DFT results

crystal & case & method & remark & valence band maximum relative to the vacuum above [eV] & conduction band minimum relative to the vacuum above [eV] \\
\hline
5-layer stack of MoS2 in AbA BcB CaC AcA BaB stacking & stacking order: bottom → top, anions: uppercase & LDA & not checked against measurements & -5.370 & -4.571 \\
a parallel bilayer of H-MoTe2 in AbA BcB stacking & at +4% biaxial strain, sites lettered from the bottom, anions in capitals & rev-vdW-DF2 & not checked against measurements & -4.828 & -4.499 \\